Computed values

According to r²SCAN, BaAuIn3 (I4mm) has a shear modulus of 24.5 GPa, a Young's modulus (Y) of 63.5 GPa, a Poisson's coefficient ν of 0.30, a ρ of 8.09 g/cm³, a hydrostatic bulk modulus of 51.8 GPa and a universal anisotropy index A^U of 0.45.

At the r²SCAN level, calcium manganese iron carbide (CaMnFeC<sub>2</sub>) (No. 119) shows a μ_Mn of 1.82 Bohr magnetons, a μ_Fe of 0.81 Bohr magnetons and a μ_C of -0.11 Bohr magnetons.

According to r²SCAN, V<sub>6</sub>Cr<sub>2</sub>Al intermetallic (No. 12) has an average Bader charge of V of 0.20 e, an average Bader charge of Cr of -0.52 e and an average Bader charge of Al of -0.16 e.

According to r²SCAN, Sr2Rh2Cu15 (R-3m) has a Cu–Cu nearest-neighbor distance of 2.45 Å, a Rh–Rh nearest-neighbor distance of 2.52 Å and a shortest Sr–Rh bond length of 3.03 Å.

At the r²SCAN level, SrRbPO<sub>4</sub> (No. 11) shows an effective electron mass at 11° to the [101] direction of 0.47 m_0, a conduction-band effective mass along b of 0.50 m_0 and an effective electron mass at 4° to the [10−1] direction of 0.51 m_0.

According to r2SCAN+rVV10, lead magnesium tin chloride (Pb<sub>2</sub>MgSnCl<sub>8</sub>) (No. 10) has a hole effective mass along [010] of 0.67 m_0, a hole eff. mass (16° from [101]) of 1.7 m_0 and a hole eff. mass (18° from [10−1]) of 4.3 m_0.

At the r²SCAN level, lanthanum yttrium bismuth oxide (LaYBiO<sub>2</sub>) (No. 107) shows an interband contribution to ε<sub>2</sub> at 3 eV of 2.2 and an interband contribution to ε<sub>2</sub> at 5 eV of 7.1.

According to r²SCAN, Sr<sub>2</sub>B<sub>5</sub>O<sub>10</sub>H (No. 14) has a mean Sr Bader volume of 16.9 Å3, a mean H Bader volume of 3.4 Å3, a mean B Bader volume of 1.4 Å3 and a mean O Bader volume of 14.8 Å3.